DFT results

gaseous TaCl2(NH2)⁺, doublet, cation of: amidodichlorotantalum
functional: ωB97X-D3(BJ)
distance between the central Ta atom and a coordinating Cl atom: 2.218 Å
Ta–N distance: 1.902 Å
chlorine–tantalum–chlorine angle: 126 deg
chlorine–tantalum–nitrogen angle: 117 deg